hexagonal La2O3, H_{O} (4-fold site), sublattice concentration 1/27
functional: r2SCAN meta-GGA
substitution energy: 5.90 eV

LaAuAs [P63/mmc]
functional: DFT (PBEsol)
density of states within about 0.2 eV of the Fermi level: 0.869 states/eV per atom
shear modulus (Hill average): 41.93 GPa
Young's modulus (Hill average): 109.4 GPa
elastic constant C11: 171.5 GPa
elastic constant C12: 82.63 GPa
elastic constant C13: 64.24 GPa

ZnGeO3(100) surface [Pnma], slab thickness = 5.1 Å
functional: DFT (PBEsol)
electron affinity: 5.02 eV

Hg2Zn2S3Se [Cm]
functional: HSE06 hybrid DFT
bulk modulus: 63 GPa

Mo2Al [P-3m1]
functional: DFT (PBEsol)
lowest optical phonon at the zone centre (negative if imaginary): 189.6 cm⁻¹

Ba4SrAu(010) surface [P21/m], slab thickness = 12.5 Å
functional: DFT-LDA
calculated band gap: 0.00 eV

ordered Mg0.5Cd0.5Te(010) surface [C2/m], slab thickness = 6.3 Å
functional: MS-B86bl
remark: doubtful
density of states within about 0.2 eV of the Fermi level: 0.253 states/eV per atom

TiSi2C3 [Cm], neutral C interstitial, 48-atom cell
functional: GW (G₀W₀@HSE06)
calculated widest gap near the Fermi level: 1.876 eV
calculated gap between filled and empty levels: 1.876 eV